DFT results

I$_{2}$O$_{4}$Pb$_{3}$Te (space group C2), neutral O vacancy defect, 30-atom cell, chemical potentials of the pure elements
functional: GGA-PBEsol
formation energy: 2.93 eV

ordered InTe$_{0.5}$Se$_{0.375}$S$_{0.125}$ (space group P3m1), Br substitutional on Te (site 1 of 4), sublattice concentration 1/12
functional: r²SCAN+D3(BJ)
remark: doubtful
substitution energy: 0.22 eV

Co$_{4}$Ir$_{2}$TaTi (space group Pmm2)
functional: rev-vdW-DF2
density of states within about 0.4 eV of the Fermi level: 1.042 states/eV per atom

Cu$_{3}$Ni (space group P4/mmm), neutral Ni vacancy defect, 32 atoms per supercell
functional: r²SCAN+rVV10
spin polarisation near the Fermi level: -20.21 %
net spin moment of the cell: 1.57 μB
largest spin moment on one atom: 0.516 μB

Au$_{4}$In (space group C2/m), neutral Au vacancy defect, 30-atom cell, Au-rich growth conditions
functional: GGA-PBEsol
formation energy: 0.39 eV

Al$_{2}$Au$_{7}$Mg (110) surface (space group I4/mmm), slab thickness = 8.5 Å
functional: r²SCAN+SOC
remark: doubtful: it includes the strain energy of another functional's geometry
surface energy: 1.01 J/m²

Al$_{4}$CuIr$_{5}$ (space group P4/mmm)
functional: r²SCAN+rVV10
calculated band gap: 0.00 eV

AsCaN (space group P2$_{1}$/m), neutral N vacancy defect, 48-atom cell, chemical potentials of the pure elements
functional: DFT-LDA
remark: doubtful: it includes the strain energy of another functional's geometry
formation energy: 1.41 eV

Ca$_{2}$InIr$_{2}$Sn$_{3}$ (space group Cm), neutral Sn-on-Ca antisite defect (next to 2 In, 3 Ir and 8 Sn), 32 atoms per supercell
functional: HSE
density of states within about 0.4 eV of the Fermi level: 0.301 states/eV per atom

BeLa3AlS7 (space group P63), Sn substituting for Al, 1 in 4
functional: r²SCAN
net spin moment of the cell: 1 μB
largest spin moment on one atom: 0.229 μB

Cu$_{5}$Pd$_{4}$ (110) surface (space group I4/mmm), slab thickness = 22.6 Å
functional: HSE
work function: 4.65 eV

GaNiPdSc (space group F$\bar{4}$3m), Hf substitutional on Sc, sublattice concentration 1/8
functional: PET-OMAD-S (machine-learned potential)
substitution energy: 0.31 eV